Within PBEsol, Ga2Ge2O7 [Fd-3m] is found to have a volume of 9.7 Å³/atom.
Within r2SCAN+rVV10, triclinic Na<sub>9</sub>Ti<sub>3</sub>AlAs<sub>8</sub> [No. 1] is found to have a volume of 24.3 Å³/atom.